DFT (r2SCAN) predicts that Ti6Al7 (space group P4/m) has a volume of 16 Å³ per atom.
DFT (r2SCAN) gives Ce2NdNi9 (space group R-3m) a volume of 14 Å³ per atom.